## diamond cubic Si (space group Fd-3m), Au on Si's site next to Ga on Si's site, charge -1, spin 1/2, about Cs symmetry
PBEsol on HSE06 geometries results
summed spin population Σρ(Au): 0.15 electrons
summed spin population Σρ(Ga): 0.01 electrons
summed spin population Σρ(Si): 0.83 electrons